Formula, Case, Method, Remark, Substitutional formation energy referenced to bulk Mg and bulk Ni [eV]
Mg on Ni's site in amorphous Ni60Nb40, mean over sites, r²SCAN, not checked against measurements; a learned potential made the glass; only 2 sites gave a value, 1.37